When orthorhombic Al1 N2 Sc1 (space group No. 33) is calculated with RPBE (remark: doubtful: it includes the strain energy of another functional's geometry), the energy relative to the C2/m structure is -77.05 meV/atom.
We ran SevenNet-0 (machine-learned potential) on trigonal LiNbO3 (initial structure: R3c) and found that its energy relative to the C2/m structure is -57.11 meV/atom.
We ran rigid-ion Morse (force field) on ilmenite-type ZnSiO3 (space group R-3) and found that its energy relative to the C2/m structure is -30.39 meV/atom.
We ran rSCAN on hexagonal Si2 Sn1 (space group No. 191) (remark: doubtful: it includes the strain energy of another functional's geometry) and found that its energy relative to the C2/m structure is 482.9 meV/atom.
When hexagonal Co1 Ge1 (space group No. 194) is calculated with DFT-PBE (remark: doubtful: it includes the strain energy of another functional's geometry), the energy relative to the C2/m structure is 51.83 meV/atom.
When rhombohedral CdSnO3 is calculated with MACE-MPA-0+D3(BJ) (machine-learned potential), the energy relative to the C2/m structure is -100.2 meV/atom.
When anatase TiO2 (space group No. 141) is calculated with DFT-PBE (remark: doubtful: it includes the strain energy of another functional's geometry), the energy relative to the C2/m structure is 4.46 meV/atom.
We ran SevenNet-l3i5 (machine-learned potential) on orthorhombic O5 Ta2 (space group No. 55) and found that its energy relative to the C2/m structure is -37.17 meV/atom.
We ran DFT-PBEsol on monoclinic Hf1 O4 Zr1 (space group No. 14) and found that its energy relative to the C2/m structure is 19.54 meV/atom.
When hexagonal Nb1 O8 Ti3 (space group No. 186) is calculated with LAK (remark: doubtful: it includes the strain energy of another functional's geometry), the energy relative to the C2/m structure is 106.4 meV/atom.
We ran SCAN on cubic As2 Nb1 (space group No. 205) (remark: doubtful: it includes the strain energy of another functional's geometry) and found that its energy relative to the C2/m structure is 740.5 meV/atom.
When tetragonal Bi1 Na1 O6 Ti2 (space group No. 99) is calculated with MACE-MPA-0 (machine-learned potential) (remark: doubtful: it relaxed to a cell whose proportions differ from the given one's by over 8%), the energy relative to the C2/m structure is -14.27 meV/atom.
When CaCl2-type VO2 (space group Pnnm) is calculated with SCAN (remark: doubtful: it includes the strain energy of another functional's geometry), the energy relative to the C2/m structure is 2.07 meV/atom.
We ran revPBE on TiO (space group Fm-3m) (remark: doubtful: it includes the strain energy of another functional's geometry) and found that its energy relative to the C2/m structure is 259.5 meV/atom.
We ran vdW-DF-cx on rhombohedral Pb1 S2 Sn1 (space group No. 166) and found that its energy relative to the C2/m structure is -0.40 meV/atom.
We ran DFT-PBEsol on Mn2P2O7 (space group P21/c) (remark: not the ground state; doubtful: it includes the strain energy of another functional's geometry) and found that its energy relative to the C2/m structure is 0.33 meV/atom.